r2SCAN predicts that a (11-1)-oriented MgTeO4 surface (P2/c, no. 13) (top layer O, then O and O) has a theoretical forbidden gap width at the crystal surface of 2.11 eV. r2SCAN+rVV10 predicts that the (100) surface of MgHg4S5 (I-4m2) (ending in MgHg4S5 over MgHg4S5) has a theoretical forbidden gap width at the crystal surface of 0.37 eV. r2SCAN gives the (10-4) surface of Ca2B2O5 (P21/c) (ending in O over 2 O) a theoretical forbidden gap width at the crystal surface of 4.83 eV. r2SCAN+U predicts that a (101)-oriented rutile MnF2 surface (top layer F, then Mn) has a theoretical forbidden gap width at the crystal surface of 3.55 eV. r2SCAN+U gives a (100)-oriented MnHP2O7 surface (P21/c, no. 14) (top layer Mn, then half a layer of O, half a layer of O and PO) a theoretical forbidden gap width at the crystal surface of 2.16 eV. r2SCAN gives a (10-12)-oriented CaPdTeO6 surface (P-31c, no. 163) (top layer 2 O, then 2 O and PdTe) a theoretical forbidden gap width at the crystal surface of 0.64 eV. r2SCAN gives a (110)-oriented Ca2BiO4 surface (Fd-3m, no. 227) (top layer half a layer of CaO2, then CaBiO2) a theoretical forbidden gap width at the crystal surface of 0.30 eV. r2SCAN predicts that a (110)-oriented chalcopyrite Ga2AsP surface (I-42d, no. 122) (top layer Ga2AsP, then Ga2AsP) has a theoretical forbidden gap width at the crystal surface of 1.24 eV.